gas-phase DI channel e⁻ + NO3 → 2e⁻ + NO2⁺ + O, parent molecule: the neutral radical of the nitrato ligand by r²SCAN-D4//ωB97X-D3(BJ) (remark: not checked against measurements) -> Eth (thermochemical, 0 K) 12.12 eV
gas-phase ion-pair formation e⁻ + TiCl3(NEt2) → TiCl2(NEt2)⁺ (rearranged) + Cl⁻ + e⁻ by B2GP-PLYP-D3(BJ)//ωB97X-D3(BJ) (remark: not checked against measurements) -> Eth (thermochemical, 0 K) 7.88 eV
the gas-phase dissociative ionization e⁻ + Al(nPr)Cl2 → AlCl2 + nPr⁺ (rearranged) + 2 e⁻ by PBE0-D3(BJ)//ωB97X-D3(BJ) (remark: not checked against measurements) -> Eth (thermochemical, 0 K) 10.42 eV
the gas-phase dissociative ionization e⁻ + BH(NHMe)2 → B(NHMe)2⁺ + H + 2 e⁻ by PBE0-D3(BJ)//ωB97X-D3(BJ) (remark: not checked against measurements) -> Eth (thermochemical, 0 K) 9.83 eV
gas-phase CO⁺ formation via e⁻ + Ru(CO)(N2) → Ru(N2) + CO⁺ + 2e⁻ by PBE0-D3(BJ)//ωB97X-D3(BJ) (remark: not checked against measurements) -> Eth (thermochemical, 0 K) 16.36 eV
gas-phase dissociative electron attachment e⁻ + SiCl2(SMe) → SiCl2⁻ + SMe by ωB97M-V//ωB97X-D3(BJ) (remark: not checked against measurements) -> Eth (thermochemical, 0 K) 0.69 eV
gas-phase dissociative electron attachment e⁻ + BBr3(OMe2) → BBr3⁻ + Me2O by ωB97M-V//ωB97X-D3(BJ) (remark: not checked against measurements) -> Eth (thermochemical, 0 K) -0.18 eV
MoClI⁻ formation by electron attachment to gas-phase MoOClI with loss of a neutral oxygen atom by B2GP-PLYP-D3(BJ)//ωB97X-D3(BJ) (remark: not checked against measurements) -> Eth (thermochemical, 0 K) 4.29 eV